Computed values

crystal & space group & system & theory & remark & result & experimental value \\
\hline
RuSi2 & Fm-3m & cell parameters taken from NiSi2 & LDA+SOC & - & DOS at EF 0.692 states/eV per atom; average vF 5.644 10⁵ m/s & - \\
MoTiS4 & P-6m2 & at 4 gigapascals & PBE+D3(BJ) & - & DOS at EF 0.296 states/eV per atom & - \\
HgSiS3 & - & freestanding sheet & DFT (PBE) & - & DOS at EF 0.353 states/eV per atom & - \\
BiHgK2F6 & Fm-3m & - & DFT (PBEsol) & - & DOS at EF 0.321 states/eV per atom & - \\
Ti2FeS2Se2 & C2/m & - & r²SCAN+rVV10 & - & DOS at EF 0.521 states/eV per atom & - \\
HfSi & Pm-3m & - & DFT (PBEsol) & - & DOS at EF 1.258 states/eV per atom; energy difference ΔE with respect to the Pnma phase 573.7 meV per atom & - \\
TiZrSi4 & Amm2 & - & r2SCAN meta-GGA & - & DOS at EF 0.184 states/eV per atom & - \\
face-centered cubic Al & - & -3.6% equibiaxial strain in (110) & DFT (PBE) & - & DOS at EF 0.389 states/eV per atom; average vF 14.70 10⁵ m/s; direction-averaged in-plane stress σip (positive for tension) -4.607 GPa & - \\
Sn2PI & Pmc21 & -1.5% biaxial strain in the (100) plane & rev-vdW-DF2 & - & DOS at EF 0.234 states/eV per atom; strain energy 1.405 meV per atom; direction-averaged in-plane stress σip (positive for tension) -0.492 GPa & - \\
B2 MnPd & Pm-3m & - & RPBE & not the ground state & DOS at EF 0.556 states/eV per atom; DOS spin polarization near EF -50.24 %; max. atomic spin moment ms 3.989 Bohr magnetons & MnPd (CuAuI type, P4/mmm): ordered moment = 4.4 μB (for Mn, 298 K, neutron diffraction) \\
RhSn & P63/mmc & on the lattice of PtSn & DFT (PBE) & - & DOS at EF 0.500 states/eV per atom; average vF 6.236 10⁵ m/s & - \\
Zr2TaCN2 & P3m1 & at 6 gigapascals & TPSS & - & DOS at EF 0.281 states/eV per atom & - \\
Ti2Se2STe & P3m1 & at 8 gigapascals & DFT-LDA & - & DOS at EF 0.816 states/eV per atom & - \\
VZrSr2O6 & P4/mmm & under biaxial strain of +4.5% in the (001) plane, other dimensions fixed & DFT (PBEsol) & - & DOS at EF 0.296 states/eV per atom; DOS spin polarization near EF 100 %; max. atomic spin moment ms 0.964 Bohr magnetons & - \\
delta′-NbN & - & - & DFT (PBEsol) & - & DOS at EF 0.195 states/eV per atom; average vF 4.818 10⁵ m/s & - \\
BiHgTl2F6 & Fm-3m & - & WC & - & DOS at EF 0.273 states/eV per atom & - \\
RuCoIrSi6 & I4mm & - & DFT (PBE) & - & DOS at EF 0.437 states/eV per atom & - \\
theta-TaN & P-6m2 & -2.4% biaxial strain in the (0001) plane & DFT (PBEsol) & - & DOS at EF 0.030 states/eV per atom; strain energy 33.48 meV per atom; direction-averaged in-plane stress σip (positive for tension) -21.90 GPa & - \\
TaSiC2 & P63mc & at 6 gigapascals & r2SCAN meta-GGA & - & DOS at EF 0.339 states/eV per atom & - \\
half-Heusler AuLiSb & - & ε_[110] = +1.5%, uniaxial & r2SCAN meta-GGA & - & DOS at EF 0.409 states/eV per atom; average vF 8.268 10⁵ m/s; strain energy 0.386 meV per atom; uniaxial stress (tension positive) 0.422 GPa & - \\
alpha-WSi2 & - & - & DFT-LDA & - & DOS at EF 0.076 states/eV per atom & - \\
NiAlMo2 & Pmm2 & at 8 gigapascals & LAK & - & DOS at EF 0.996 states/eV per atom; average vF 2.484 10⁵ m/s & - \\
NiAlNb2 & Pmm2 & at 8 gigapascals & DFT (PBE) & - & DOS at EF 0.955 states/eV per atom; average vF 2.481 10⁵ m/s & - \\
PtRu2GaAl2 & Cmmm & at 2.5 GPa & r2SCAN meta-GGA & - & DOS at EF 0.199 states/eV per atom & - \\